DFT-PBEsol run on SiGe5N8 (Pm), +3% biaxial strain in the (001) plane finished: CBM effective mass = 0.24 m₀
DFT-PBE run on ScInAl2N4 (P3m1), (11-20)-plane biaxial strain: -2.25% finished: CBM effective mass = 0.28 m₀